gas-phase dissociative ionization e⁻ + AlMe2(SiH3) → AlMe(SiH3)⁺ + CH3 + 2 e⁻ by r2SCAN-D4//ωB97X-D3(BJ) (remark: not checked against measurements) → thermochemical reaction threshold ΔE(0 K) 9.51 eV
gas-phase dissociative ionization e⁻ + TiCl3(OMe) → TiCl3 + OCH3⁺ (rearranged) + 2 e⁻ by B2GP-PLYP-D3(BJ)//ωB97X-D3(BJ) (remark: not checked against measurements) → thermochemical reaction threshold ΔE(0 K) 11.46 eV
gas-phase dissociative ionization e⁻ + iPrOH → CH3CH(CH2)OH + H⁺ + 2 e⁻, parent molecule: isopropanol by PBE0-D3(BJ)//ωB97X-D3(BJ) → thermochemical reaction threshold ΔE(0 K) 17.82 eV
the gas-phase dissociative ionization e⁻ + TaCl4(OtBu) → TaCl4⁺ + OtBu + 2 e⁻ by ωB97M-V//ωB97X-D3(BJ) (remark: not checked against measurements) → thermochemical reaction threshold ΔE(0 K) 11.47 eV
Br⁻ + RuClBr₂⁺ ion-pair channel of gas-phase RuClBr₃ under electron impact by r2SCAN-D4//ωB97X-D3(BJ) (remark: not checked against measurements; a ground state's spin is unsure) → thermochemical reaction threshold ΔE(0 K) 7.81 eV
gas-phase DI channel e⁻ + FeF(CO)₃ → 2e⁻ + Fe(CO)₃⁺ + F by ωB97M-V//ωB97X-D3(BJ) (remark: not checked against measurements; a ground state's spin is unsure) → thermochemical reaction threshold ΔE(0 K) 11.30 eV
the gas-phase ion-pair formation e⁻ + RuOF → RuO⁺ + F⁻ + e⁻ by ωB97M-V//ωB97X-D3(BJ) (remark: not checked against measurements; a ground state's spin is unsure) → thermochemical reaction threshold ΔE(0 K) 9.79 eV
the gas-phase ion-pair formation e⁻ + Ta(NtBu)(OH)3 → Ta(NtBu)(OH)2⁺ + OH⁻ + e⁻ by ωB97M-V//ωB97X-D3(BJ) (remark: not checked against measurements) → thermochemical reaction threshold ΔE(0 K) 10.64 eV